a-HfO₂ with an OH site density of 6.7 sites/nm², bis(ethylcyclopentadienyl)ruthenium adsorbed on a full inhibitor layer of 3-hexyne (bound by hexyne + H* → C6H11*; 2.5 per nm²), less one molecule per cell,, 1.19 nm² supercell / rev-vdW-DF2//r2SCAN+rVV10 (remark: not checked against measurements; crowded by its periodic images; one patch of a glass that a learned potential made) / non-dissociative adsorption energy (negative if bound): -0.86 eV
clean tungsten (110) surface, Mo(CO)6 adsorbed on a full inhibitor layer of isopropanol (bound by iPrOH → C3H7O* + ½ H2; 4.0 per nm²), 1.48 nm² supercell / optB88-vdW//r2SCAN+rVV10 (remark: not checked against measurements; it binds more strongly between the inhibitors) / non-dissociative adsorption energy (negative if bound): -0.59 eV
clean ruthenium (0001) surface, tricarbonyl(2,3-dimethylbutadiene)ruthenium adsorbed on a full inhibitor layer of (dimethylamino)trimethylsilane (bound by SiMe3(NMe2) → SiC5H14N* + ½ H2; 1.9 per nm²), 1.57 nm² supercell / rev-vdW-DF2//r2SCAN+rVV10 (remark: not checked against measurements; it binds more strongly between the inhibitors) / non-dissociative adsorption energy (negative if bound): -0.45 eV
methyl-terminated amorphous SiO₂ with residual OH (2.8 Si-CH₃ and 1.4 OH per nm²), a model of SiOCH, MoCl5 adsorbed on a full inhibitor layer of butylphosphonic acid (bound by BuPO3H2 + OH* → PC4H10O3* + H2O; 0.7 per nm²), 1.45 nm² supercell / rev-vdW-DF2//r2SCAN+rVV10 (remark: not checked against measurements; one patch of a glass that a learned potential made; the slab may have a lower form) / non-dissociative adsorption energy (negative if bound): -1.30 eV